## Al at the fcc Rh Σ9 (114)[1-10] symmetric tilt GB, most stable site, solute coverage of 1 atom per 1.23 nm²
DFT-r2SCAN results
r_min(Al–Rh) measured from the solute: 2.53 Å
Bader charge of solute Al: 2.07 e
V_Vor(Al solute): 14.0 Å^3

## Al at the Rh/TiN coincidence phase boundary with (111) planes facing each other and N-terminated TiN, most favorable segregation site, 1 solute per 1.00 nm², supercell with 16:13 surface cells, rotation angle 13.9°, in-plane strains in TiN of -0.4% and -0.4%
DFT-r2SCAN results
remark: an idealized interface, with no sites tried inside the TiN
r_min(Al–Rh) measured from the solute: 2.63 Å
Bader charge of solute Al: 2.15 e
atomic magnetic moment of the Al solute, Hirshfeld partitioning: 0.00 μB
V_Vor(Al solute): 13.5 Å^3